Calculated properties

[DD-PBE0 on HSE06 geometries] anatase TiO₂, aluminum-hydrogen pair (Al_{Ti}–Hᵢ), charge +1, spin 1/2, about Cs symmetry, nucleus: Ti with 6 O at 1.87 to 2.35 Å, 2.35 Å from the atom with the most spin (remark: a lower, rearranged state exists): ⁴⁷Ti Fermi contact term a_iso = 1.28 MHz, ⁴⁷Ti anisotropic hyperfine coupling b (A∥ = a + 2b) = -0.03 MHz, ⁴⁷Ti quadrupolar coupling constant = 33.3 MHz, net spin within the atom's Voronoi cell = -0.008 electrons
[r²SCAN on HSE06 geometries] 2H-AlN, hafnium-titanium pair (Hf_{Al}–Ti_{Al}), charge +1, spin 1/2, about Cs symmetry, nucleus: Ti with 4 N at 1.94 to 2.08 Å, part of the defect and with the most spin (remark: transition-metal guests' couplings missed their lab check; much of the isotropic part may be the PAW potential's error; the orbital term is left out, and may be large; in a test radical the isotropic part was over 25% off the all-electron value): ⁴⁷Ti Fermi contact term a_iso = 21.7 MHz
[DD-PBE0 on HSE06 geometries] tetragonal SrTiO3 (space group I4/mcm), Na on Sr's site next to Na on Sr's site, charge -1, spin 1/2, about C1 symmetry, nucleus: Ti with 6 O at 1.84 to 2.09 Å, 2.07 Å from the atom with the most spin, mean of 2 alike (remark: this charge is never the stable one; some of the distortion may be the host's own): ⁴⁷Ti Fermi contact term a_iso = 2.91 MHz, ⁴⁷Ti anisotropic hyperfine coupling b (A∥ = a + 2b) = -0.19 MHz, ⁴⁷Ti quadrupolar coupling constant = -10.2 MHz, net spin within the atom's Voronoi cell = -0.026 electrons
[r²SCAN on HSE06 geometries] ferroelectric orthorhombic HfO₂, hafnium-site titanium, charge +2, spin 1, about C1 symmetry, nucleus: Ti with 7 O at 1.91 to 2.25 Å, part of the defect, 2.25 Å from the atom with the most spin (remark: transition-metal guests' couplings missed their lab check; a lower, rearranged state exists; much of the isotropic part may be the PAW potential's error; the electron may be partly the host's own; the orbital term is left out, and may be large; in a test radical the isotropic part was over 25% off the all-electron value): ⁴⁷Ti Fermi contact term a_iso = 4.77 MHz